Crystal  Space group  System  Method  Remark  Result  lab value
SnGa$_2$CdSb$_4$  No. 82  -  r2SCAN+rVV10  -  density 5.69 g/cm^3; decomposition energy (negative if stable) 12 meV atom⁻¹; E$_{coh}$ 2.87 eV per atom; electronic density of states at the Fermi level N(E$_F$) 0.01 per eV per atom  -
NiFe$_2$O$_4$ (nickel ferrite)  No. 12  -  r2SCAN+U  -  density 5.29 g/cm^3; decomposition energy (negative if stable) 19 meV atom⁻¹  NiFe2O4 (spinel, Fd-3m): density 5.268 g/cm³
Rb$_2$CsAs  No. 225  -  HSE06  -  calculated direct band gap 1.45 eV  -
Tm11Os4  Fm-3m  -  r2SCAN+rVV10  -  density 12.70 g/cm^3; electronic density of states at the Fermi level N(E$_F$) 0.36 per eV per atom  -
MnIrAl2  P4/mmm  -  r²SCAN  -  V/N 14 Å³ per atom  -
Cr$_7$Ge  No. 123  -  r²SCAN  -  ΔE$_f$ 0.2 eV per atom  -
NbTaSi$_2$N$_6$  No. 25  -  r²SCAN  -  V/N 14 Å³ per atom  -
Zr$_3$MgO$_4$N$_2$  No. 1  -  HSE06  -  calculated direct band gap 4.18 eV  -
Zn$_3$Mn$_2$Sb$_4$  No. 8  -  r2SCAN+rVV10  -  ΔE$_f$ -0.1 eV per atom  -
Si$_2$Sb$_3$  No. 15  -  r2SCAN+rVV10  -  ΔE$_f$ 0.0 eV per atom  -
Ni$_9$Se$_2$S$_4$  No. 150  -  r²SCAN  -  ΔE$_f$ -0.4 eV per atom  -
ZrCu$_2$O$_4$  No. 2  -  r²SCAN  -  density 5.26 g/cm^3; decomposition energy (negative if stable) 209 meV atom⁻¹; E$_{coh}$ 5.38 eV per atom  -
MoP$_4$ (molybdenum tetraphosphide)  No. 15  no spin  r2SCAN+rVV10  -  ΔE$_f$ -0.4 eV per atom  -
IrV2O6  P321  -  r²SCAN  -  shear modulus 101 GPa; E-modulus 265 GPa  -
LaCaO$_2$  No. 129  -  r²SCAN  -  net spin moment 0.0 μB per atom  -
RuYClO$_6$  No. 7  -  r2SCAN+rVV10  -  calculated VBM–CBM gap 0.0 eV  -
Ag$_2$OF  No. 51  -  r²SCAN  -  V/N 15 Å³ per atom  -
CrBi$_2$SbS$_6$  No. 11  -  r2SCAN+rVV10  the magnetic order is undecided  max. atomic moment 2.79 Bohr magnetons; magnetic polarization J 0.15 T; energy of the lowest non-ferromagnetic order relative to the ferromagnetic state 0.0 meV per magnetic atom  -
CuZr$_2$Si  No. 109  -  r²SCAN  -  V/N 18 Å³ per atom  -
MgCo2Ge2  I4/mmm  -  r²SCAN  -  V/N 15 Å³ per atom  -
Ni$_3$ScB(111)  No. 221  no spin  r²SCAN  -  work function 4.4 eV  -
AuPdGd$_2$Se$_5$  No. 2  -  r2SCAN+rVV10  the magnetic order is undecided  max. atomic moment 7.01 Bohr magnetons; magnetic polarization J 0.00 T; absolute spin polarisation at the Fermi level 0.00 %; energy of the lowest non-ferromagnetic order relative to the ferromagnetic state -3 meV per magnetic atom  -
Cu$_4$Y$_3$LuGe$_2$Si$_2$  No. 63  -  r2SCAN+rVV10  -  V/N 18 Å³ per atom  -
K$_2$GeSi$_3$O$_9$  No. 176  -  r²SCAN  -  net spin moment 0.0 μB per atom  -